Computed values

PET-OMAD-S (machine-learned potential) predicts that the (10-10) surface plane of Sr6RhSb2 (space group #189) (15.0 Å film) has a γ_surf of 0.40 J/m2. BEEF-vdW gives the (100) surface plane of BaGaAlTe4 (space group #125) (8.4 Å film) a γ_surf of 0.24 J/m2. MS-B86bl predicts that the (001) surface plane of TiVN (space group #14) (8.6 Å film) (remark: doubtful: it includes the strain energy of another functional's geometry) has a γ_surf of 2.80 J/m2. HSE06 hybrid DFT gives the (11-20) surface plane of FrScSe2 (space group #194) (4.0 Å film) a γ_surf of 0.15 J/m2. mBEEF gives the (0001) surface of Pt2Te (space group P63/mmc) (17.4 Å film) (remark: doubtful: it includes the strain energy of another functional's geometry) a γ_surf of 1.91 J/m2. TM predicts that the (11-20) surface plane of RbMgRhCl6 (space group #149) (12.5 Å film) (remark: doubtful: it includes the strain energy of another functional's geometry) has a γ_surf of 0.42 J/m2. r2SCAN+SOC gives the (001) surface of CoNi2Se4 (space group C2/m) (15.9 Å film) (remark: doubtful: it includes the strain energy of another functional's geometry) a γ_surf of 1.00 J/m2. DFT (PBEsol) gives the (001) surface plane of NaCl-type yttrium monoantimonide (15.3 Å film) a γ_surf of 0.64 J/m2.